Simulation summary

With r2SCAN, we obtain for Ca₃GaPt₂ (Fd3̄m) an elongation of the equilibrium shape of 1, a flatness of the equilibrium shape of 1, a share of the equilibrium shape on its main form of face of 51 %, a mean surface energy of the equilibrium shape of 0.577 J/m², a formation energy of a 5 nm particle of -0.633 eV per atom and a sphericity of the equilibrium shape of 0.91.

Calculations on hexagonal FeInO₃ with r2SCAN+U yield an elongation of the equilibrium shape of 1.22, a flatness of the equilibrium shape of 1, a share of the equilibrium shape on its main form of face of 59 %, a mean surface energy of the equilibrium shape of 1.29 J/m², a formation energy of a 5 nm particle of -1.686 eV per atom and a sphericity of the equilibrium shape of 0.92.

With r2SCAN+rVV10, we obtain for Ge₄La₃Ru₂ (C2/m) an elongation of the equilibrium shape of 1.13, a flatness of the equilibrium shape of 1.045, a share of the equilibrium shape on its main form of face of 19 %, a mean surface energy of the equilibrium shape of 1.28 J/m², a formation energy of a 5 nm particle of -0.569 eV per atom and a sphericity of the equilibrium shape of 0.94.

With r2SCAN+rVV10, we obtain for LuPt2B (P6222) an elongation of the equilibrium shape of 1.1, a flatness of the equilibrium shape of 1, a share of the equilibrium shape on its main form of face of 32 %, a mean surface energy of the equilibrium shape of 2.18 J/m², a formation energy of a 5 nm particle of -0.799 eV per atom and a sphericity of the equilibrium shape of 0.96.

With r2SCAN, we obtain for CeCuNP (P4/nmm) an elongation of the equilibrium shape of 1, a flatness of the equilibrium shape of 1.18, a share of the equilibrium shape on its main form of face of 66 %, a mean surface energy of the equilibrium shape of 0.90 J/m², a formation energy of a 5 nm particle of -0.932 eV per atom and a sphericity of the equilibrium shape of 0.92.

Calculations on BaO₃Ta (Pm3̄m) with r2SCAN yield an elongation of the equilibrium shape of 1, a flatness of the equilibrium shape of 1, a mean surface energy of the equilibrium shape of 1.277 J/m², a formation energy of a 5 nm particle of -3.009 eV per atom and a sphericity of the equilibrium shape of 0.98.

With r2SCAN+rVV10, we obtain for InKTe₂ (I4/mcm) an elongation of the equilibrium shape of 1.74, a flatness of the equilibrium shape of 1, a share of the equilibrium shape on its main form of face of 40 %, a mean surface energy of the equilibrium shape of 0.357 J/m², a formation energy of a 5 nm particle of -0.784 eV per atom and a sphericity of the equilibrium shape of 0.92.

Calculations on Ca₂Hg (Pnma) with r2SCAN+rVV10 yield an elongation of the equilibrium shape of 1.04, a flatness of the equilibrium shape of 1.041, a share of the equilibrium shape on its main form of face of 24 %, a mean surface energy of the equilibrium shape of 0.73 J/m², a formation energy of a 5 nm particle of -0.276 eV per atom and a sphericity of the equilibrium shape of 0.96.

With r2SCAN+rVV10, we obtain for La₃SiSn (Cmmm) an elongation of the equilibrium shape of 1.01, a flatness of the equilibrium shape of 1.029, a share of the equilibrium shape on its main form of face of 25 %, a mean surface energy of the equilibrium shape of 1.05 J/m², a formation energy of a 5 nm particle of -0.516 eV per atom and a sphericity of the equilibrium shape of 0.96.

Calculations on Cu₃Ti₂ (P4/nmm) with r2SCAN yield an elongation of the equilibrium shape of 1.09, a flatness of the equilibrium shape of 1, a mean surface energy of the equilibrium shape of 2.077 J/m², a formation energy of a 5 nm particle of 0.089 eV per atom and a sphericity of the equilibrium shape of 0.94.

Calculations on IrO₆Sr₄ (R3̄c) with r2SCAN yield an elongation of the equilibrium shape of 1.5, a flatness of the equilibrium shape of 1, a share of the equilibrium shape on its main form of face of 50 %, a mean surface energy of the equilibrium shape of 1.05 J/m², a formation energy of a 5 nm particle of -2.376 eV per atom and a sphericity of the equilibrium shape of 0.93.

Calculations on LuBeGe (P-6m2) with r2SCAN+rVV10 yield an elongation of the equilibrium shape of 1, a flatness of the equilibrium shape of 1.06, a mean surface energy of the equilibrium shape of 1.789 J/m², a formation energy of a 5 nm particle of -0.470 eV per atom and a sphericity of the equilibrium shape of 0.93.